At the rev-vdW-DF2 level, CF3C(O)CC(O)O(ads) → CF3C(O)CCO(ads) + O(ads) on the Cu(111) surface shows a d_TS(C-O), breaking bond of 2.00 angstrom, a ν‡ (magnitude of the imaginary frequency, fixed slab) of 275 cm-1, a net Bader charge on the adsorbate in the activated complex of -1.48 e and a ZPVE correction to the forward barrier height of -0.03 eV.
At the HISS + transition-state theory with r2SCAN prefactors level, interstitial hydrogen in amorphous InGaZnO4 quenched at 270 K/ps (independent structural model 2 with 168 atoms) (remark: a learned potential made the glass; the activation energy is too high, to judge by measurements) shows an activation energy E_a for diffusion of the defect with charge +1 between 100 and 400 °C of 1.29 eV and a log₁₀(D₀ / cm² s⁻¹) for charge state +1, 100–400 °C of -2.1.
At the harmonic transition-state theory on RPBE//rev-vdW-DF2 level, the reaction CH2* → CH* + H* on Ir(111) precovered with 5.8 I per nm² (1.03 nm² cell) (remark: an adsorbed state may be short-lived; the saddle is mainly another motion than the bond's breaking) shows a log10 k_f(200 °C) in s⁻¹ of 12.0, a log10 k_f(300 °C) in s⁻¹ of 12.2 and a log10 k_f(400 °C) in s⁻¹ of 12.3.
At the HSE06-D3(BJ)//r2SCAN+rVV10 level, the reaction O-H* + AlMe2(OiPr) → O-AlMe2* + iPrOH (first ligand exchange) on hydroxylated α-Al2O3(0001), with 15.3 bridging OH per nm² (calculated in a cell of 1.37 square nanometers) shows a theoretical thin-slab band gap including surface states before the reaction of 5.65 eV, an energy of the slab's highest occupied state with respect to vacuum prior to reaction of -6.32 eV, a position of the initial slab's lowest empty electronic state relative to E_vac of -0.67 eV, a theoretical electronic gap of the thin slab model with its surface states in the TS structure of 5.54 eV, a theoretical thin-slab E_g including surface states after reaction and desorption of any gaseous byproduct of 5.67 eV and an energy of the slab's highest occupied state with respect to vacuum after reaction and desorption of any gaseous byproduct of -6.65 eV.
According to PBEsol on HSE06 geometries, C_N–V_N in AlN (aluminium nitride) (charge +1, spin 1/2, about Cs symmetry, nucleus: C with 4 Al at 1.85 to 1.99 Å, part of the defect, 4.44 Å from the atom with the most spin) has a ¹³C Fermi contact term a of 15.9 MHz, a ¹³C anisotropic hyperfine parameter b (A∥ = a + 2b) of 11.7 MHz and a net unpaired spin inside the atomic Voronoi polyhedron of 0.123 electrons.
According to r2SCAN+rVV10, Sb single atom on pristine 1T-phase PtSe2 monolayer, free-standing (remark: this method missed its lab check; may not be converged; a lower state that displaces an atom of the sheet isn't counted) has an adsorption energy at the most stable site, relative to the isolated atom (positive = bound) of 1.04 eV and an energy at the most stable site relative to bulk Sb of 1.75 eV.
At the optB88-vdW//rev-vdW-DF2 level, the reaction N2H4* + O* → NH2NH* + OH* on Mo(110) (remark: not checked against measurements) shows an energy change of the surface reaction, each species adsorbed on its own of -0.13 eV.
According to DD-RSH-CAM, the Gd_Zr defect in HfZrO4 (hafnium zirconate) [Cmmm] (remark: a lower state may be missing; this method missed its lab check on levels) has a full width at half maximum of the emission band at 300 K for electron capture at charge 0 of 0.75 eV.
At the HSE06-D3(BJ)//r2SCAN+rVV10 level, the etch step (*O)3SiH + H2O(g) → (*O)3Si(OH) + H2(g) (H2O replacing H) on hydroxylated (101) face of α-cristobalite (SiO2) bearing 4.9 Q³ silanols per nm² (computational cell spanning 1.63 nm² in the surface plane) (remark: r2SCAN+rVV10 missed its lab check on barriers) shows a barrier height ΔE‡ above the adsorbed pre-reaction complex of 1.96 eV, a transition-state energy minus the sum of the isolated reactant energies of 1.24 eV and a reverse activation energy relative to the adsorbed products of 2.34 eV.
According to PW6B95-D3(BJ)//ωB97X-D3(BJ), the reactant complex of the gas-phase ligand exchange MoO2Cl2 + SiH3N(CH3)2 → MoO2(N(CH3)2)Cl + SiH3Cl (singlet spin state) (remark: not checked against measurements) has a H_rel (298 K, separated reactants as zero) of -59.6 kJ mol⁻¹.
At the ωB97X-D3(BJ) level, gaseous SnCl(OEt) (name: chloro(ethoxo)tin) shows a zero-point energy of 1.949 eV.
According to RPBE, a near-interface oxygen vacancy at the Al2O3/In0.5Ga0.5As(001) interface with cation termination (0.1 Å into the In0.5Ga0.5As from interface 1, the upper cation-terminated (001) face of In0.5Ga0.5As against Al2O3, total charge 0, reaction: the O vacancy + H2 → 2 H on its cations) (remark: one path at one site in one model; an end point may not be fully relaxed; not checked against measurements) has an E_a (forward) of 2.03 eV.